Calculated properties

Formula & Symmetry & System & Theory & Remark & Result & experiment \\
\hline
Sr$_2$RuGa$_3$ & #194 & neutral Sr vacancy (V$_{\mathrm{Sr}}$), 36-atom cell & optB88-vdW & - & N(E) within ~0.4 eV of E$_F$ 0.595 states/eV per atom & - \\
MgCo$_4$Ga$_3$ & #166 & In at the Ga position (In$_{\mathrm{Ga}}$) (8-fold site), 1 in 12 & MS-B86bl & - & N(E) within ~0.4 eV of E$_F$ 0.356 states/eV per atom & - \\
SrMg$_6$Ag$_2$ & #123 & Y at the Sr position (Y$_{\mathrm{Sr}}$), 1 in 4 & LDA & - & N(E) within ~0.4 eV of E$_F$ 0.444 states/eV per atom & - \\
Fe$_2$Pt$_4$Ni$_3$ & #12 & - & r²SCAN+rVV10 & - & N(E) within ~0.4 eV of E$_F$ 0.762 states/eV per atom; spin polarization P close to the Fermi level -59.63 %; maximum site-projected spin moment 3.374 Bohr magnetons & - \\
Mg3Ge2 & P43212 & Si substituting for Ge, 1 in 16 & PBEsol & - & N(E) within ~0.4 eV of E$_F$ 0.311 states/eV per atom & - \\
Nb$_4$AlC$_2$P & #187 & neutral Al-on-Nb antisite defect (Al$_{\mathrm{Nb}}$) (site 1 of 2), 32-atom cell & r²SCAN+SOC & - & N(E) within ~0.4 eV of E$_F$ 0.368 states/eV per atom & - \\
NbIr & P4/mmm & Mn substituting for Ir, 1 in 16 & PBEsol & - & N(E) within ~0.4 eV of E$_F$ 0.837 states/eV per atom; spin polarization P close to the Fermi level -4.12 %; total spin magnetic moment of the cell 2.339 Bohr magnetons; maximum site-projected spin moment 2.635 Bohr magnetons & - \\
Pd6SnTe2 & P-62m & - & r²SCAN-L & - & N(E) within ~0.4 eV of E$_F$ 0.453 states/eV per atom & - \\
Fe$_3$Ir & #166 & Pt at the Ir position (Pt$_{\mathrm{Ir}}$), 1 in 8 & PBEsol & - & N(E) within ~0.4 eV of E$_F$ 0.864 states/eV per atom; spin polarization P close to the Fermi level -6.54 %; total spin magnetic moment of the cell 68.17 Bohr magnetons; maximum site-projected spin moment 2.692 Bohr magnetons & - \\
Ni$_2$AuSn$_4$ & #166 & neutral Sn-on-Ni antisite defect (Sn$_{\mathrm{Ni}}$), 28-atom cell & LDA & - & N(E) within ~0.4 eV of E$_F$ 0.383 states/eV per atom & - \\
NbPd$_5$Al & #123 & Zn at the Pd position (Zn$_{\mathrm{Pd}}$) (11-fold site), 1 in 20 & HISS & - & N(E) within ~0.4 eV of E$_F$ 0.371 states/eV per atom & - \\
La2BiO2 & I4/mmm & B substituting for O, 25% B & PBEsol & - & N(E) within ~0.4 eV of E$_F$ 0.325 states/eV per atom & - \\
Mn$_2$Ge & #194 & As at the Ge position (As$_{\mathrm{Ge}}$), 25% As & HSE03 & - & N(E) within ~0.4 eV of E$_F$ 0.617 states/eV per atom; spin polarization P close to the Fermi level -48.90 %; total spin magnetic moment of the cell 33.47 Bohr magnetons; maximum site-projected spin moment 4.259 Bohr magnetons & - \\
ordered Ga$_{3.5}$Al$_{0.5}$N$_3$P & #156 & neutral P vacancy (V$_{\mathrm{P}}$) (next to 4 Ga), 48-atom cell & optB88-vdW & - & N(E) within ~0.4 eV of E$_F$ 0.088 states/eV per atom & - \\
ordered AlP$_{0.5}$As$_{0.5}$ & #12 & neutral Al vacancy (V$_{\mathrm{Al}}$) (next to 2 Al, 2 As and 4 P), 32-atom cell & r²SCAN+SOC & doubtful & N(E) within ~0.4 eV of E$_F$ 0.312 states/eV per atom & - \\
LaAg$_2$Al$_2$ & #67 & Au at the Ag position (Au$_{\mathrm{Ag}}$) (4-fold site), 1 in 12 & r2SCAN & - & N(E) within ~0.4 eV of E$_F$ 0.541 states/eV per atom & - \\
Sn4Ge3Si3 & Cm & - & PBEsol & - & N(E) within ~0.4 eV of E$_F$ 0.177 states/eV per atom & - \\
FePt$_3$ & #139 & neutral Fe-on-Pt antisite defect (Fe$_{\mathrm{Pt}}$) (site 1 of 2), 32-atom cell & PBEsol & - & N(E) within ~0.4 eV of E$_F$ 1.011 states/eV per atom; spin polarization P close to the Fermi level -18.72 %; total spin magnetic moment of the cell 33.47 Bohr magnetons; maximum site-projected spin moment 3.139 Bohr magnetons & - \\
Sc$_2$CoGa & #123 & neutral Sc-on-Co antisite defect (Sc$_{\mathrm{Co}}$), 32-atom cell & PBEsol & - & N(E) within ~0.4 eV of E$_F$ 0.706 states/eV per atom; spin polarization P close to the Fermi level 4.62 %; total spin magnetic moment of the cell 2.757 Bohr magnetons; maximum site-projected spin moment 0.642 Bohr magnetons & - \\
La$_2$PdSi$_3$ & #69 & neutral Si-on-Pd antisite defect (Si$_{\mathrm{Pd}}$), 24-atom cell & r2SCAN & - & N(E) within ~0.4 eV of E$_F$ 0.369 states/eV per atom & - \\
Ca$_2$AlO$_4$ & #139 & neutral Al vacancy (V$_{\mathrm{Al}}$), 35-atom cell & HSE06 & - & N(E) within ~0.4 eV of E$_F$ 0.469 states/eV per atom & - \\
La$_6$As$_2$P$_3$S & #2 & - & SCAN+rVV10 & - & N(E) within ~0.4 eV of E$_F$ 0.203 states/eV per atom & - \\
MgNi$_2$P$_2$ & #139 & Co at the Ni position (Co$_{\mathrm{Ni}}$), 1 in 10 & r2SCAN & - & N(E) within ~0.4 eV of E$_F$ 0.444 states/eV per atom & - \\
Pt$_3$Ni$_3$Ge$_2$Si$_4$ & #25 & - & r2SCAN & - & N(E) within ~0.4 eV of E$_F$ 0.276 states/eV per atom & - \\
U$_3$As$_4$ & #220 & - & PBEsol & - & N(E) within ~0.4 eV of E$_F$ 2.105 states/eV per atom; spin polarization P close to the Fermi level 74.86 %; maximum site-projected spin moment 1.718 Bohr magnetons & ordered moment 1.82 μB (Th3P4 type, for U, net moment along [111]) \\
Cu$_3$AsS$_4$ & #215 & vanadium at the Cu position, 1 in 12 & r2SCAN & - & N(E) within ~0.4 eV of E$_F$ 0.311 states/eV per atom & - \\
Au$_7$AgGa$_2$Sb$_2$ & #139 & - & OFR2 & - & N(E) within ~0.4 eV of E$_F$ 0.400 states/eV per atom & - \\
Mg3Hf3Zr & P63/m & - & PBEsol & - & N(E) within ~0.4 eV of E$_F$ 0.847 states/eV per atom & - \\
Sr$_2$CuO$_3$ & #71 & - & r2SCAN & - & N(E) within ~0.4 eV of E$_F$ 0.134 states/eV per atom & - \\
CaPd2In7 & I4/mmm & neutral Ca-on-Pd antisite, 30-atom cell & PBEsol & - & N(E) within ~0.4 eV of E$_F$ 0.389 states/eV per atom & - \\
TaCoNiSi$_3$ & #160 & - & optPBE-vdW & - & N(E) within ~0.4 eV of E$_F$ 0.268 states/eV per atom & - \\
CaRu$_2$BGe$_2$ & #123 & Fe at the Ru position (Fe$_{\mathrm{Ru}}$), 1 in 8 & PBEsol & - & N(E) within ~0.4 eV of E$_F$ 0.401 states/eV per atom & - \\